First-principles data

| Crystal | Symmetry | System | Method | Remark | Result |
|---|---|---|---|---|---|
| indium(III) phosphide | F-43m | ordered alloy formed by replacing 1 out of every 8 P atoms with Sb, neutral In8P7Sb cell of symmetry F-43m, in shear on (111) along [11-2], other stresses relaxed | HSE06 on r2SCAN geometries | not checked against measurements; a rough estimate, from a coarse k-mesh; earlier instabilities weren't tested | ideal shear strength (estimated at the r2SCAN peak strain) 4.64 GPa |
| ZnCu | Pm-3m | in shear on (110) along [1-11], other stresses relaxed | RPBE | the same calculation in r2SCAN missed its lab check; so low a stress is rough, and there may be a later peak | τ_ideal (true shear stress, first peak) 0.41 GPa |
| indium(III) arsenide | F-43m | under a constant hydrostatic pressure of 4 GPa, in shear on (111) along [11-2], other stresses relaxed, stress and strain counted from the hydrostatic state | RPBE | not checked against measurements | τ_ideal (true shear stress, first peak) 2.73 GPa; shear strain (engineering) at peak stress 31.5 % |